With DFT-r2SCAN, we obtain for Cs2SnSi3As6 (space group C2/c) a modulus of elasticity in shear of 18 GPa and a Young's modulus E of 47 GPa.
Calculations on Zr3TiSn4O12 (zirconium titanium tin oxide) (space group R3m) with DFT-HSE06 yield a calculated E_gap of 3.50 eV.
With DFT-r2SCAN, we obtain for BeB2C2 (space group Pbcn) a ρ of 2.17 g/cc, a signed distance to the hull of all other phases (positive above) of 114 meV per atom and an E_coh per atom of 6.33 eV/atom.
Calculations on NaCaNi2H6 (sodium calcium nickel hydride) (space group Fm-3m) with DFT-PBEsol yield a line resistivity at 8 nm linewidth and 300 K (square cross-section) of 4.8 micro-ohm cm.